Calculated properties

Nb₄MoRu₃ (No. 229) / PBE / shear modulus: 69 GPa / Young's modulus: 188 GPa
cubic Laves phase NpNi₂ / r²SCAN / shear modulus: 50.8 GPa / Young's modulus: 135 GPa